First-principles data

Within PBE0-1/3, monoclinic In3AlGaPAs4 (space group C2) (-4.5% (100) biaxial strain, out-of-plane dimension fixed) is found to have a theoretical band gap of 2.71 eV.